DFT results

formula & symmetry & system & method & remark & density of states within about 0.4 eV of the Fermi level [states/eV per atom] \\
\hline
TaTi$_{5}$O$_{12}$ & C2/m & neutral Ti monovacancy (site 1 of 3), 36-atom host supercell & HISS & doubtful: the run may have ended in a false, metastable or unconverged electronic or spin state & 0.262 \\